First-principles data

1. Rb2CuCl4 (space group Cmce), +2% biaxial strain in the (001) plane, other dimensions held: vdW-DF-cx magnetic moment 0.13 μB per atom
2. ordered VTa0.5Nb0.5O4 (space group No. 12), -3% uniaxial strain along [100]: MACE-MPA-0 (machine-learned potential) E_strain 3.756 meV per atom, uniaxial normal stress (compression negative) -3.365 GPa